Calculated properties

At the r2SCAN+SOC level, AgCuZn2 (Pmmn, orthorhombic) (in the PdCuZn2 lattice) shows a D(E) averaged from about 0.4 eV below to about 0.4 eV above EF of 0.248 states/eV per atom.